Simulation summary

monazite-type NdAsO4 was studied in Pollmann-Büttner model on r2SCAN, with the ions' screening, where its direct exciton binding energy including phonon screening equals 0.1381 eV and its direct exciton radius including ionic screening equals 5.4 Å.